Simulation summary

We ran r²SCAN on a Zn atom (bonded to 4 O; 3.15 Å from the defect) at an O vacancy (charge 0; the missing O was bonded to 1 In, 1 Ga and 1 Zn; nearest metals Ga at 1.6 Å, In at 1.8 Å, Zn at 1.9 Å, Zn at 3.1 Å and Zn at 3.1 Å) in amorphous InGaZnO4 of low density (5.53 g/cm³) (remark: such values missed their lab check; a learned potential made the glass; includes a lasting rearrangement of the glass) and found that its quadrupole coupling C_Q of ⁶⁷Zn is 23.4 MHz and its field-gradient asymmetry η is 0.70. When an O–O defect pair (O_{i}–O_{i}) in alpha-quartz SiO2 (space group P3_221, #154) (ground-state structure at each charge state q) is calculated with HSE06 (remark: depends on the cell's size; not checked against measurements), the pressure coefficient of the transition level's height above the valence band (0/-1) is 2 meV/GPa and the pressure coefficient of the transition level's depth below the conduction band (0/-1) is 104 meV/GPa. We ran PBE0-D3(BJ) on the gas-phase reaction VF3 → VF2 + F and found that its bond dissociation enthalpy at 298 K is 490.8 kJ/mol and its reaction entropy at 298 K and 1 bar is 121 J/(mol K). When the reaction Ru(EtCp)2 → C14H17Ru* + H* (by C-H scission; Ru(EtCp)2 = bis(ethylcyclopentadienyl)ruthenium) at a full inhibitor layer of aniline (bound by aniline + OH* → C6H6N* + H2O; 3.6 per nm²) on w-CoO(0001) with a bridging OH density of 5.7 × 10¹⁴ cm⁻² (Co native oxide model) (lateral cell area 1.40 nm², under 10 Pa of gas) is calculated with transition-state theory on rev-vdW-DF2//r2SCAN+rVV10 (remark: not checked against measurements; an unconfirmed saddle; this method nearly closes the oxide's gap; with estimated vibrations), the Arrhenius activation energy of the reaction from the adsorbed state (250 °C) is 1.54 eV, the log10 of the rate constant of the reaction from the adsorbed state in s⁻¹ (250 °C) is -1.6 and the log10 of the forward rate per site in s⁻¹, ignoring the reverse reaction (250 °C) is -10.9. When the reaction GeH4(g) + Cl* → H* + GeH3Cl(g) (exchange with a surface group; the two bonds swap partners) at a surface Si atom on chlorine-covered silicon (001)-2×1 surface with its in-plane lattice parameter changed by −3.0% (A = 2.22 nm² per surface cell) is calculated with HSE06-D3(BJ)//r2SCAN+rVV10 (remark: not checked against measurements), the adsorption energy before reaction (negative if bound) is -0.19 eV, the reaction energy (from the separated reactants to the separated products) is 0.25 eV and the reaction energy (from the separated reactants to the adsorbed products, before desorption) is 0.38 eV. When the reaction O-H* + HfCl4 → O-HfCl3* + HCl at a full inhibitor layer of trimethoxy(propyl)silane (bound by Si(nPr)(OMe)3 + H* → SiC5H13O2* + CH4O; 2.5 per nm²) on amorphous HfO2 with 6.7 OH/nm² (lateral cell area 1.19 nm², under 10 Pa of gas) is calculated with transition-state theory on HSE06-D3(BJ)//r2SCAN+rVV10 (remark: not checked against measurements; from a constrained structure, not a true saddle; one patch of a glass that a learned potential made; the true top may be higher; with estimated vibrations), the log10 of the net rate per site in s⁻¹, ignoring competing reactions (150 °C) is -7.0, the log10 of the net rate per site in s⁻¹, ignoring competing reactions (250 °C) is -5.8 and the log10 of the net rate per site in s⁻¹, ignoring competing reactions (350 °C) is -5.1. We ran detailed balance with unit sticking on optB88-vdW//rev-vdW-DF2 on adsorbed CH3NCH2 on Hf/N-terminated HfN(100) (remark: the same calculation in rev-vdW-DF2 missed its lab check on binding energies; the program warned about an electronic state) and found that its log10 of the desorption rate constant in s⁻¹ (200 °C) is -5.5, its log10 of the desorption rate constant in s⁻¹ (300 °C) is -1.6 and its log10 of the desorption rate constant in s⁻¹ (400 °C) is 1.1. We ran r2SCAN+rVV10 on a Ge dangling bond (backed by three Ge) near the interface of GeO2 on Ge(001) (0.9 Å into the Ge from interface 1, total charge 0, reaction: Ge-H + H2O → Ge-OH + H2) (remark: one path at one site in one model; not checked against measurements) and found that its energy of the initial state relative to the neutral passivated site alone and H2O in the gas is -0.38 eV and its energy of the transition state relative to the neutral passivated site alone and H2O in the gas is 1.37 eV. When MoF5 adsorbed on B-precovered Mo(110) with 23.2 B atoms per nm² (in-plane cell area 1.12 nm²) is calculated with optB88-vdW//rev-vdW-DF2 (remark: the same calculation in rev-vdW-DF2 missed its lab check on clean surfaces; a ligand has nearly left the adsorbed molecule; an adsorbed state may be short-lived; it may split as it lands), the change in adsorption energy from the clean surface (positive if weaker) is 1.93 eV. When the reaction CH* → C* + H* on Si-terminated tetragonal MoSi2(112) is calculated with harmonic transition-state theory on RPBE//rev-vdW-DF2 (remark: the surface itself rearranges), the log10 of the forward rate constant in s⁻¹ (200 °C) is -5.6, the log10 of the forward rate constant in s⁻¹ (300 °C) is -2.3, the log10 of the forward rate constant in s⁻¹ (400 °C) is 0.0 and the log10 of the backward rate constant in s⁻¹ (300 °C, per site at unit coverages) is 5.1. When RuF5(a) + Si(CH3)3(a) → RuF4(a) + SiF(CH3)3(a) on a Ru(0001) surface is calculated with optB88-vdW//rev-vdW-DF2 (remark: the same calculation in rev-vdW-DF2 missed its lab check; a lower minimum lies just before the saddle; further bonds break past the saddle), the activation barrier from the separately adsorbed reactants is 0.40 eV. When the reaction MoCl5 → MoCl4* + Cl* at a full inhibitor layer of 1,2,4-triazole (bound by triazole → C2H2N3* + ½ H2; 5.6 per nm²), less one molecule per cell, on bare TiN(100) (1.78 nm² cell, gas at 10 Pa) is calculated with transition-state theory on rev-vdW-DF2//r2SCAN+rVV10 (remark: not checked against measurements; from a constrained structure, not a true saddle; its electronic state is in doubt; the product can fall back, so it assumes a further step that takes 1 s; with estimated vibrations), the log10 of the net rate per site in s⁻¹, ignoring competing reactions (250 °C) is 4.1, the log10 of the net rate per site in s⁻¹, ignoring competing reactions (400 °C) is 2.4 and the log10 of the net rate per site in s⁻¹, ignoring competing reactions (550 °C) is -0.7. We ran HSE06 on r2SCAN+rVV10 geometries on a free-standing (101) film of 4 cation layers cut from polar orthorhombic (Pca21) Hf0.5Zr0.5O2 (polar axis c, Hf and Zr in alternate planes, with 1 × (F⁻ added on the positive face and O replaced by F on the negative face) per 37 Å² cell) (remark: not checked against measurements) and found that its surface energy (mean of both faces, relative to the crystal and free HF and H2O at 0 K) is 0.92 J/m2, its energy relative to the bulk monoclinic (P21/c) phase and free HF and H2O at 0 K is 593.9 meV per cation, its energy of the crystal that it was cut from relative to the bulk monoclinic (P21/c) phase is 66.5 meV per cation, its energy change from the bare film (per pair of charges put on the faces, taking up HF and giving off H2O, negative if favorable) is -3.547 eV, its vacuum level at the polarization's positive face minus that at its negative face is -0.96 eV and its change in ionisation energy from the bare film (from the bulk band edge, mean of both faces) is 1.33 eV. We ran r²SCAN on Ga-doped 4H-SiC (P6₃mc, 0.781% of Si sites substituted, 3.8×10²⁰ cm⁻³) (periodically repeated neutral dopants, h site coordinated by 4 C, r2SCAN lattice constants of the pristine host, site symmetry 3m, no SOC) (remark: the same calculation in HSE06 missed its lab check; another form is close in energy, and other methods may prefer it) and found that its optical effective mass (undoped host with as many holes in rigid bands) is 1.19 m_e and its unscreened plasma energy (undoped host with as many holes in rigid bands) is 0.663 eV. We ran PBEsol on rescaled r2SCAN geometries on H trapped at a vacancy in hexagonal Ti (space group P6_3/mmc, #194) (H coordinated by 5 Ti, vacancy formation energy included, H referenced to gas-phase H2) (remark: not checked against measurements) and found that its solution energy (without zero-point energy) is 1.37 eV and its solution energy (with zero-point energy from r2SCAN) is 1.43 eV. We ran RPBE on rescaled PBEsol geometries on the step along [1-10] on the (110) surface of cubic Al1 Ru1 (space group Pm-3m, #221) (stepped (4 4 -1) surface, 11.9 Å terraces separated by unreconstructed monolayer-high steps, edge termination favored by PBEsol at the middle of the chemical potential range, least coordinated site Al with 7 neighbors, 0.5 Al atoms per period above the bulk-plus-terrace count) (remark: the same calculation in r2SCAN+rVV10 missed its lab check; not converged with the slab's thickness or the k-mesh) and found that its step formation energy per period (chemical potentials midway between the pure elements' limits) is 172 meV, its step formation energy per length (chemical potentials midway between the pure elements' limits) is 40.2 meV/Å, its step formation energy per period (Ru-rich, at pure Ru's chemical potential) is 486 meV and its step formation energy per period (Al-rich, at pure Al's chemical potential) is -143 meV.